Calculated properties

[GGA-PBEsol] Cu2Cr2PAs (P4mm, no. 99): V/N = 12.7 Å3/atom
[GGA-PBE] Hf2PtCu (P4/mmm, no. 123): average v_F = 3.521 10⁵ m/s
[PBEsol+D3(BJ)] MgBeSe2 (P63mc): formation energy per atom = -0.83 eV atom⁻¹
[PBEsol+D3(BJ)] 3C-SiC (F-43m, no. 216), under uniaxial strain of +2.4% in the [110] direction: elastic strain energy = 8.105 meV per atom, stress along the uniaxial loading direction (positive for tension) = 10.36 GPa
[GGA-PBEsol] NbCo2Pt (P4/mmm, no. 123): bulk modulus K = 267 GPa
[GFN1-xTB (tight binding)] In4AsN3 (P-43m, no. 215), under uniaxial strain of +1.5% in the [001] direction: V/N = 19.5 Å3/atom
[r²SCAN] Ta3W3N4 (P4mm, no. 99), under uniaxial strain of -0.5% in the [110] direction: lattice parameter a = 3.024 Å, lattice constant c = 12.75 Å, D_calc = 16.38 g cm⁻³, mean distance to the closest neighbouring atom = 2.180 Å, shortest N nearest-neighbour distance = 2.161 Å, d_max from N to its first coordination shell = 2.297 Å
[LDA] Ti2SiGe (Pmmm, no. 47), under uniaxial strain of +1.6% in the [100] direction: D(E) averaged from about 0.2 eV below to about 0.2 eV above E_F = 0.575 states/eV per atom